DFT results

compound  system  theory  remark  result
the aqueous cleavage of the Sc-O bond of Sc(OH)F(H2O)-OSc(OH)2(H2O) (a cluster model of Sc2O3) by HF  3 further explicit waters, etchant at 1 mol/L, a path on which the metal first binds the new group  PBE0-D3(BJ)/SMD//B3LYP-D4  this method missed its lab check; the metal has fewer neighbors than in many solids, so may react far more easily than its film; the metal may hold too few waters; ωB97M-V's barriers on metals are below measured ones; forms with a further bridge, which can be much lower, were left out  Gibbs energy barrier at 25 °C (largest rise from the reactants or any minimum reached first) 45.6 kJ/mol; log10 of the Eyring rate per bond in s⁻¹ (25 °C, 1 mol/L of etchant) 4.8
aqueous cleavage of the Si-H bond of Si(OSiH3)3-H (a cluster model of silicon's native oxide) by water  3 additional explicit water molecules, pure water, associative mechanism  r²SCAN-D4/SMD//B3LYP-D4  this method missed its lab check  Gibbs energy barrier at 25 °C (largest rise from the reactants or any minimum reached first) 87.3 kJ/mol; log10 of the Eyring rate per bond in s⁻¹ (25 °C, in pure water) -2.5
aqueous cleavage of the Si-N bond of Si(OSi(OH)3)(OH)2-NHSiH3 (a cluster model of nitride with silica on it) by HF with H3O⁺  3 additional explicit water molecules, 1 M preassociated etchant, associative pathway  PBE0-D3(BJ)/SMD//B3LYP-D4  this method missed its lab check; ωB97M-V's Si-N barriers are far below those from measured etch rates  Gibbs energy barrier at 25 °C (largest rise from the reactants or any minimum reached first) 28.7 kJ/mol; log10 of the Eyring rate per bond in s⁻¹ (25 °C, 1 mol/L of preassociated etchant) 7.8
aqueous Si-O scission with OH⁻ as the etching species (Si(OH)3-OSiH3 cluster for SiO2)  1 further explicit water, etchant at 1 mol/L, associative path  r²SCAN-D4/SMD//B3LYP-D4  this method missed its lab check; with so few waters the separated reactants lie too high, so the etchant seems too reactive  Gibbs energy barrier at 25 °C (largest rise from the reactants or any minimum reached first) 49.4 kJ/mol; log10 of the Eyring rate per bond in s⁻¹ (25 °C, 1 mol/L of etchant) 4.1
reaction of the F⁻ anion with Si(OSiH3)2(OCH3)–OSiH3 (model compound for SiO2) that cleaves the Si–O linkage in water  associative attack at 1 molar etchant, with 3 more water molecules included explicitly  LC-ωPBE-D3(BJ)/SMD//B3LYP-D4  this method missed its lab check  Gibbs energy barrier at 25 °C (largest rise from the reactants or any minimum reached first) 91.6 kJ/mol; log10 of the Eyring rate per bond in s⁻¹ (25 °C, 1 mol/L of etchant) -3.3
reaction of Si(OH)3-OH with the HF2⁻ ion in water that breaks the Si-O bond  no further explicit waters, etchant at 1 mol/L, associative path  r²SCAN-D4/SMD//B3LYP-D4  this method missed its lab check; with so few waters the separated reactants lie too high, so the etchant seems too reactive  Gibbs energy barrier at 25 °C (largest rise from the reactants or any minimum reached first) 42.3 kJ/mol; log10 of the Eyring rate per bond in s⁻¹ (25 °C, 1 mol/L of etchant) 5.4
the aqueous cleavage of the Si-O bond of Si(OH)3-OSiH3 (a cluster model of SiO2) by H2F3⁻  3 further explicit waters, etchant at 1 mol/L, associative path  PBE0-D3(BJ)/SMD//B3LYP-D4  this method missed its lab check  Gibbs energy barrier at 25 °C (largest rise from the reactants or any minimum reached first) 54.1 kJ/mol; log10 of the Eyring rate per bond in s⁻¹ (25 °C, 1 mol/L of etchant) 3.3
Si-N bond-breaking reaction in wet etching of silicon nitride by aqueous F⁻ (cluster model SiF3-NHSiH3)  no further explicit waters, etchant at 1 mol/L, associative path  PBE0-D3(BJ)/SMD//B3LYP-D4  this method missed its lab check; rough, as its top isn't a saddle; with so few waters the separated reactants lie too high, so the etchant seems too reactive; ωB97M-V's Si-N barriers are far below those from measured etch rates  Gibbs energy barrier at 25 °C (largest rise from the reactants or any minimum reached first) 218.8 kJ/mol; log10 of the Eyring rate per bond in s⁻¹ (25 °C, 1 mol/L of etchant) -25.5
Si-O bond-breaking reaction in wet etching of borosilicate glass (modeled as a SiF3-OB(OH)2 cluster) by aqueous H3PO4  associative attack at 1 molar etchant, with 3 more water molecules included explicitly  r²SCAN-D4/SMD//B3LYP-D4  this method missed its lab check; rough, as its top isn't a saddle  Gibbs energy barrier at 25 °C (largest rise from the reactants or any minimum reached first) 23.3 kJ/mol; log10 of the Eyring rate per bond in s⁻¹ (25 °C, 1 mol/L of etchant) 8.7
Si–N bond cleavage by aqueous H2PO4⁻ in the silicon nitride cluster model SiF3-NHSiH3  associative attack at 1 molar etchant, with 3 more water molecules included explicitly  LC-ωPBE-D3(BJ)/SMD//B3LYP-D4  this method missed its lab check; ωB97M-V's Si-N barriers are far below those from measured etch rates  Gibbs energy barrier at 25 °C (largest rise from the reactants or any minimum reached first) 41.4 kJ/mol; log10 of the Eyring rate per bond in s⁻¹ (25 °C, 1 mol/L of etchant) 5.5
Si–Ge bond oxidation by peracetic acid (PAA) in water for the Si(OSiH3)(GeH3)2-GeH3 cluster model of SiGe beneath its native oxide  3 extra explicit waters, c(etchant) = 1 mol/L, oxidation in one step  PBE0-D3(BJ)/SMD//B3LYP-D4  this method missed its lab check; ωB97M-V's barriers for Ge and SiGe are far above those from measured etch rates  Gibbs energy barrier at 25 °C (largest rise from the reactants or any minimum reached first) 89.9 kJ/mol; log10 of the Eyring rate per bond in s⁻¹ (25 °C, 1 mol/L of etchant) -3.0
aqueous Ge-Si scission with HF2⁻ as the etching species (Ge(SiH3)(OH)2-SiH3 cluster for SiGe)  4 extra explicit H2O, [etchant] = 1 M, direct route, no adduct  ωB97M-V/C-PCM//B3LYP-D4  this method missed its lab check; ωB97M-V's barriers for Ge and SiGe are far above those from measured etch rates  Gibbs energy barrier at 25 °C (largest rise from the reactants or any minimum reached first) 133.1 kJ/mol; log10 of the Eyring rate per bond in s⁻¹ (25 °C, 1 mol/L of etchant) -10.5
the aqueous cleavage of the Si-Br bond of SiH(SiH3)2-Br (a cluster model of silicon after a halogen's etch) by water  3 further explicit waters, in pure water, associative path  r²SCAN-D4/SMD//B3LYP-D4  this method missed its lab check; rough, as its top isn't a saddle  Gibbs energy barrier at 25 °C (largest rise from the reactants or any minimum reached first) 22.9 kJ/mol; log10 of the Eyring rate per bond in s⁻¹ (25 °C, in pure water) 8.8
HCl attack on a Ge(OH)2F-OSiH3 cluster representing oxidized SiGe with Ge–O bond rupture in aqueous medium  3 additional explicit water molecules, 1 M preassociated etchant, associative pathway  LC-ωPBE-D3(BJ)/SMD//B3LYP-D4  this method missed its lab check  Gibbs energy barrier at 25 °C (largest rise from the reactants or any minimum reached first) 32.9 kJ/mol; log10 of the Eyring rate per bond in s⁻¹ (25 °C, 1 mol/L of preassociated etchant) 7.0
aqueous Si-Ge scission with OH⁻ as the etching species (SiH2(OH)-Ge(SiH3)3 cluster for SiGe)  3 extra explicit H2O, [etchant] = 1 M, direct route, no adduct  PBE0-D3(BJ)/SMD//B3LYP-D4  this method missed its lab check; ωB97M-V's barriers for Ge and SiGe are far above those from measured etch rates  Gibbs energy barrier at 25 °C (largest rise from the reactants or any minimum reached first) 63.8 kJ/mol; log10 of the Eyring rate per bond in s⁻¹ (25 °C, 1 mol/L of etchant) 1.6
Zr-N bond breaking by aqueous H3PO4 etchant on surface-oxidized Zr nitride (surface cluster model Zr(OH)3-NH2)  extra explicit waters: 3, etchant: 1 M, path: new group binds to the metal first  ωB97M-V/C-PCM//B3LYP-D4  this method missed its lab check; the metal has fewer neighbors than in many solids, so may react far more easily than its film; the metal may hold too few waters; ωB97M-V's barriers on metals are below measured ones  Gibbs energy barrier at 25 °C (largest rise from the reactants or any minimum reached first) 57.8 kJ/mol; log10 of the Eyring rate per bond in s⁻¹ (25 °C, 1 mol/L of etchant) 2.7
cleavage of the B–N bond by HF in water for the B(OH)2-NHSiH3 cluster model of SiBN  3 additional explicit water molecules, 1 M etchant, associative pathway, not the lowest path found  ωB97M-V/SMD//B3LYP-D4  this method missed its lab check  Gibbs energy barrier at 25 °C (largest rise from the reactants or any minimum reached first) 75.9 kJ/mol
the aqueous cleavage of the Si-Si bond of Si(SiH3)2(OH)-SiH3 (a cluster model of silicon) by HF with H3O⁺  3 further explicit waters, etchant at 1 mol/L, its parts already together, an alternative to the lowest path found, direct path with no adduct  LC-ωPBE-D3(BJ)/SMD//B3LYP-D4  this method missed its lab check; a structure keeps a stray imaginary mode  Gibbs energy barrier at 25 °C (largest rise from the reactants or any minimum reached first) 146.4 kJ/mol
aqueous oxidation of the Si-Si bond of Si(AsH2)(SiH3)(OH)-SiH3 (a cluster model of silicon with arsenic) by peracetic acid  stepwise oxidation mechanism, 3 additional explicit waters, etchant concentration 1 mol/L  LC-ωPBE-D3(BJ)/SMD//B3LYP-D4  this method missed its lab check  Gibbs energy barrier at 25 °C (largest rise from the reactants or any minimum reached first) 103.7 kJ/mol; log10 of the Eyring rate per bond in s⁻¹ (25 °C, 1 mol/L of etchant) -5.4
Si–C bond hydrolysis of the low-k SiCOH model cluster Si(OH)3-CH3 in liquid water  3 further explicit waters, in pure water, a second alternative to the lowest path found, dissociative path  PBE0-D3(BJ)/SMD//B3LYP-D4  this method missed its lab check  Gibbs energy barrier at 25 °C (largest rise from the reactants or any minimum reached first) 194.3 kJ/mol
the aqueous cleavage of the Si-O bond of Si(OCH3)2(CH2OC(O)(C(CH3)(=CH2)))-OCH3 by OH⁻  3 further explicit waters, etchant at 1 mol/L, associative path  ωB97M-V/SMD//B3LYP-D4  this method missed its lab check  Gibbs energy barrier at 25 °C (largest rise from the reactants or any minimum reached first) 54.2 kJ/mol; log10 of the Eyring rate per bond in s⁻¹ (25 °C, 1 mol/L of etchant) 3.3; log10 of the second-order Eyring rate constant per bond in L mol⁻¹ s⁻¹ (25 °C, dilute limit) 3.3
aqueous ring-opening hydrolysis of Si(NH2)2NH(SiH2NH) (a cluster representing silicon nitride) via H3PO4-assisted Si–N cleavage at Si(NH2)2-NH  +3 explicit H2O, 1 M etchant, associative route, 2nd alternative to the lowest route found  ωB97M-V/SMD//B3LYP-D4  this method missed its lab check; ωB97M-V's Si-N barriers are far below those from measured etch rates  Gibbs energy barrier at 25 °C (largest rise from the reactants or any minimum reached first) 43.6 kJ/mol
aqueous etch step in which water, assisted by HF, cleaves the Si-Si bond of the Si cluster model Si(SiH3)F2-SiH3  associative attack at 1 molar etchant, with 3 more water molecules included explicitly  r²SCAN-D4/SMD//B3LYP-D4  this method missed its lab check  Gibbs energy barrier at 25 °C (largest rise from the reactants or any minimum reached first) 89.5 kJ/mol; log10 of the Eyring rate per bond in s⁻¹ (25 °C, 1 mol/L of etchant) -2.9
the aqueous cleavage of the Si-Cl bond of SiH(SiH3)2-Cl (a cluster model of silicon after a halogen's etch) by water (helped by HF)  3 further explicit waters, etchant at 1 mol/L, associative path  PBE0-D3(BJ)/SMD//B3LYP-D4  this method missed its lab check; rough, as its top isn't a saddle  Gibbs energy barrier at 25 °C (largest rise from the reactants or any minimum reached first) 38.9 kJ/mol; log10 of the Eyring rate per bond in s⁻¹ (25 °C, 1 mol/L of etchant) 6.0
aqueous-phase oxidation of SiH3-SnH3 (a cluster representing SiGeSn) at the Si-Sn bond by the HO2⁻ ion  stepwise oxidation mechanism, 3 additional explicit waters, etchant concentration 1 mol/L  LC-ωPBE-D3(BJ)/SMD//B3LYP-D4  this method missed its lab check  Gibbs energy barrier at 25 °C (largest rise from the reactants or any minimum reached first) 66.4 kJ/mol; log10 of the Eyring rate per bond in s⁻¹ (25 °C, 1 mol/L of etchant) 1.2
Si(OH)3-OB(OH)2 + HF + H3O⁺ reaction in water (Si-O cleavage, borosilicate glass cluster model)  3 extra explicit H2O, [preassociated etchant] = 1 M, associative alternative to the lowest-energy path found  ωB97M-V/SMD//B3LYP-D4  this method missed its lab check  Gibbs energy barrier at 25 °C (largest rise from the reactants or any minimum reached first) 58.5 kJ/mol
scission of the Si–Si bond in the Si native oxide model cluster SiH(OSiH3)(SiH3)-SiH3 by aqueous HF2⁻  associative attack at 1 molar etchant, with 3 more water molecules included explicitly  LC-ωPBE-D3(BJ)/SMD//B3LYP-D4  this method missed its lab check; rough, as its top isn't a saddle  Gibbs energy barrier at 25 °C (largest rise from the reactants or any minimum reached first) 88.8 kJ/mol; log10 of the Eyring rate per bond in s⁻¹ (25 °C, 1 mol/L of etchant) -2.8
the aqueous cleavage of the Si-Si bond of Si(SiH3)F2-SiH3 (a cluster model of silicon) by F⁻ with NH4⁺  3 further explicit waters, etchant at 1 mol/L, its parts already together, associative path  ωB97M-V/C-PCM//B3LYP-D4  this method missed its lab check  Gibbs energy barrier at 25 °C (largest rise from the reactants or any minimum reached first) 60.1 kJ/mol; log10 of the Eyring rate per bond in s⁻¹ (25 °C, 1 mol/L of preassociated etchant) 2.3
aqueous Ge-Si scission with HF2⁻ as the etching species (Ge(GeH3)2(OH)-SiH3 cluster for SiGe)  3 extra explicit H2O, [etchant] = 1 M, direct route, no adduct  PBE0-D3(BJ)/SMD//B3LYP-D4  this method missed its lab check; ωB97M-V's barriers for Ge and SiGe are far above those from measured etch rates  Gibbs energy barrier at 25 °C (largest rise from the reactants or any minimum reached first) 145.0 kJ/mol; log10 of the Eyring rate per bond in s⁻¹ (25 °C, 1 mol/L of etchant) -12.6
aqueous cleavage of the Si-O bond of Si(OSi(OH)3)F2-OSi(OH)3 (a cluster model of SiO2) by F⁻  3 additional explicit water molecules, 1 M etchant, associative pathway, not the lowest path found  PBE0-D3(BJ)/SMD//B3LYP-D4  this method missed its lab check  Gibbs energy barrier at 25 °C (largest rise from the reactants or any minimum reached first) 62.7 kJ/mol
cleavage by H3PO4 in water of the Si–N bond of a corner Si(OH)-NH unit in the silicon nitride cage cluster Si4(NH)6 with its remaining corners capped by H  3 additional explicit water molecules, 1 M etchant, direct pathway without an adduct, not the lowest path found  ωB97M-V/C-PCM//B3LYP-D4  this method missed its lab check; ωB97M-V's Si-N barriers are far below those from measured etch rates  Gibbs energy barrier at 25 °C (largest rise from the reactants or any minimum reached first) 25.5 kJ/mol
cleavage of the Ga–Sb bond by HBr in water for the Ga(OH)2(H2O)-SbH2 cluster model of GaSb  3 additional explicit water molecules, 1 M preassociated etchant, direct pathway without adduct formation  ωB97M-V/C-PCM//B3LYP-D4  this method missed its lab check; a lower path may exist; the metal has fewer neighbors than in many solids, so may react far more easily than its film; the metal may hold too few waters; ωB97M-V's barriers on metals are below measured ones  Gibbs energy barrier at 25 °C (largest rise from the reactants or any minimum reached first) 105.1 kJ/mol; log10 of the Eyring rate per bond in s⁻¹ (25 °C, 1 mol/L of preassociated etchant) -5.6